LDA (VWN) run on rock-salt SbY (space group Fm-3m) finished: density of states within about 0.2 eV of the Fermi level = 0.148 states/eV per atom
PBE run on rock-salt NTi, pressure: 4.5 GPa finished: density of states within about 0.2 eV of the Fermi level = 0.400 states/eV per atom, mean Fermi velocity = 7.346 10⁵ m/s, Drude plasma energy (mean over directions) = 7.972 eV, resistivity times mean free path, ρλ (mean over directions) = 5.904 10⁻¹⁶ Ω m² [experimental value: NTi (Fm-3m) at ambient pressure: plasma energy 7 eV]
SCAN run on fcc Rh finished: density of states within about 0.2 eV of the Fermi level = 1.194 states/eV per atom, mean Fermi velocity = 6.528 10⁵ m/s
LDA+SOC run on intermetallic Ni2Ga3 (space group P-3m1), -1% equibiaxial strain in (0001) finished: density of states within about 0.2 eV of the Fermi level = 0.267 states/eV per atom
PBEsol run on hcp Os finished: density of states within about 0.2 eV of the Fermi level = 0.588 states/eV per atom, mean Fermi velocity = 8.015 10⁵ m/s, Drude plasma energy (mean over directions) = 8.566 eV, Drude plasma energy (in the basal plane) = 8.051 eV, Drude plasma energy (along c) = 9.514 eV, resistivity times mean free path, ρλ (mean over directions) = 5.524 10⁻¹⁶ Ω m²
r2SCAN run on intermetallic CdMg2Bi2 (space group P-3m1) finished: density of states within about 0.2 eV of the Fermi level = 0.186 states/eV per atom
WC run on AlB2-type ZrB2 (space group P6/mmm), at 2.5 GPa finished: density of states within about 0.2 eV of the Fermi level = 0.102 states/eV per atom
PBE run on intermetallic Nb2Mo (space group P-3m1) finished: density of states within about 0.2 eV of the Fermi level = 0.910 states/eV per atom, mean Fermi velocity = 5.187 10⁵ m/s
r2SCAN run on HfTiNbN3 (hafnium titanium niobium nitride) (space group I4mm) finished: density of states within about 0.2 eV of the Fermi level = 0.316 states/eV per atom, Drude plasma energy (mean over directions) = 7.102 eV, Drude plasma energy (in the basal plane) = 8.599 eV, Drude plasma energy (along c) = 1.855 eV, resistivity times mean free path, ρλ (mean over directions) = 8.140 10⁻¹⁶ Ω m², resistivity times mean free path, ρλ (in the basal plane) = 5.599 10⁻¹⁶ Ω m²
LDA run on B2 CuSc (space group Pm-3m) finished: density of states within about 0.2 eV of the Fermi level = 0.633 states/eV per atom, mean Fermi velocity = 5.068 10⁵ m/s
r2SCAN run on intermetallic Hf2Au (space group I4/mmm), biaxially strained by +2.4% in the (001) plane, cell otherwise fixed finished: density of states within about 0.2 eV of the Fermi level = 0.347 states/eV per atom, mean Fermi velocity = 4.961 10⁵ m/s, Drude plasma energy (mean over directions) = 3.583 eV, Drude plasma energy (in the basal plane) = 3.878 eV, Drude plasma energy (along c) = 2.904 eV, resistivity times mean free path, ρλ (mean over directions) = 23.47 10⁻¹⁶ Ω m²
PBE run on CuRu3Al2 (space group P-3m1), on the lattice of NbRu3Al2 finished: density of states within about 0.2 eV of the Fermi level = 1.189 states/eV per atom
PBEsol run on fcc Ba finished: density of states within about 0.2 eV of the Fermi level = 1.665 states/eV per atom, mean Fermi velocity = 2.806 10⁵ m/s, Drude plasma energy (mean over directions) = 2.940 eV, resistivity times mean free path, ρλ (mean over directions) = 19.80 10⁻¹⁶ Ω m²
PBEsol run on intermetallic Al3Pt (space group Pm-3n) finished: density of states within about 0.2 eV of the Fermi level = 0.319 states/eV per atom, shear modulus (Hill average) = 48.83 GPa, Young's modulus (Hill average) = 131.0 GPa, elastic constant C11 = 181.3 GPa, elastic constant C12 = 115.5 GPa, elastic constant C44 = 63.67 GPa
LDA run on intermetallic CuAl (space group P63/mmc) finished: density of states within about 0.2 eV of the Fermi level = 0.311 states/eV per atom, mean Fermi velocity = 7.314 10⁵ m/s
WC run on CaNiH3 (space group Pm-3m) finished: density of states within about 0.2 eV of the Fermi level = 0.167 states/eV per atom